Computed values

Within r²SCAN, In₂Ga₂AlP₅(11-20) surface (R3m, no. 160) (8.0 Å film) (remark: doubtful: it includes the strain energy of another functional's geometry) is found to have a surface energy of 0.77 J/m2.
Ti₄N₄Cl₃Br (Fmm2, no. 42) was studied in r2SCAN+D3(BJ)-ATM, where its E_form equals -1.82 eV per atom.
Neutral hydrogen in an interstitial position (Hᵢ) in face-centered cubic Ru (27-atom cell) was studied in GGA-PBE, where its DOS near EF (about ±0.4 eV) equals 0.996 states/eV per atom.
In₄Ga₂P₃As₃ (Cm, no. 8) was studied in LDA, where its E_form equals -0.23 eV per atom.
Within GGA-PBEsol, In substituting for Si (site 2 of 3) in GeSi3O8 (Pmmm) (1 in 12) (remark: doubtful) is found to have a substitutional energy of 6.46 eV.
A sheet of ScGe2SbSe5 (P3m1) (1 layer) was studied in rSCAN, where its CBM effective mass equals 0.30 m_e.
Within HSE06+D3(BJ), the (010) surface of CdHg2Te3 (Imm2) (6.9 Å film) is found to have an electron affinity of 3.81 eV.
The (110) surface of BN (F-43m) (12.8 Å film) was studied in GGA-PBEsol, where its electron affinity equals 4.30 eV. Experimentally, BN (cubic, F-43m) has an electron affinity of -0.3 eV.